- YZnIn (C2/m, #12): SOGGA density of states N(E) averaged over approximately E_F ± 0.2 eV 0.705 states/eV per atom
- LuCoGe₃ (I4mm, #107): HSE06 density of states N(E) averaged over approximately E_F ± 0.2 eV 0.222 states/eV per atom
- Mn2FeSi (F-43m): PBEsol (remark: doubtful) density of states N(E) averaged over approximately E_F ± 0.2 eV 0.385 states/eV per atom, mean Fermi velocity ⟨v_F⟩ 1.563 10⁵ m/s, spin polarisation near the Fermi level 59.06 %, maximum site-projected spin moment 2.192 μB, Voigt–Reuss–Hill shear modulus 143.8 GPa, E_VRH 363.0 GPa
- Sr₂ZrPt₃Sb₄ (P4̄m2, #115), (001) in-plane biaxial strain of -2.4%: HSE06 density of states N(E) averaged over approximately E_F ± 0.2 eV 0.390 states/eV per atom
- Sc₄TiNi₅ (P4/mmm, #123): r²SCAN density of states N(E) averaged over approximately E_F ± 0.2 eV 0.775 states/eV per atom
- CaLa₂CoBi (Imma, #74), (001) plane strained biaxially by +1%, remaining dimensions unchanged: r²SCAN density of states N(E) averaged over approximately E_F ± 0.2 eV 0.633 states/eV per atom, E_strained − E_unstrained 2.059 meV atom⁻¹, average in-plane normal stress (+ tensile, − compressive) 1.116 GPa
- Co2FeSi (Fm-3m): LDA density of states N(E) averaged over approximately E_F ± 0.2 eV 1.416 states/eV per atom, mean Fermi velocity ⟨v_F⟩ 1.912 10⁵ m/s, spin polarisation near the Fermi level -71.26 %, Voigt–Reuss–Hill shear modulus 46.31 GPa, E_VRH 131.0 GPa, elastic stiffness c11 257.9 GPa
- LaAg₆Si₂ (P4/mmm, #123): PBEsol density of states N(E) averaged over approximately E_F ± 0.2 eV 0.405 states/eV per atom, elastic stiffness c11 156.6 GPa, elastic stiffness c12 71.05 GPa, elastic stiffness c13 98.83 GPa, elastic stiffness c44 54.02 GPa
- NiAg2Cu5 (Pmmm): PBEsol density of states N(E) averaged over approximately E_F ± 0.2 eV 0.362 states/eV per atom
- Sc2Au2Cd3 (R-3m): LAK density of states N(E) averaged over approximately E_F ± 0.2 eV 0.418 states/eV per atom
- NbC2 (P6/mmm), on the lattice of NbB2: PBEsol density of states N(E) averaged over approximately E_F ± 0.2 eV 0.507 states/eV per atom, mean Fermi velocity ⟨v_F⟩ 7.635 10⁵ m/s
- HfTaV₂C₄ (C2/m, #12), uniaxial [100] strain of +1.5%: PBEsol (remark: doubtful: the average over energy may be far from the value at the Fermi level itself, and can even change the other way) density of states N(E) averaged over approximately E_F ± 0.2 eV 0.416 states/eV per atom